First-principles data

| compound | symmetry | case | theory | r_min(Au–B), charge state q = +1 [Å] | r_min(Au–B), charge state q = 0 [Å] | r_min(Au–B), charge state q = -1 [Å] |
|---|---|---|---|---|---|---|
| cubic BAs | F-43m | interstitial Au | HSE | 2.04 | 2.05 | 1.98 |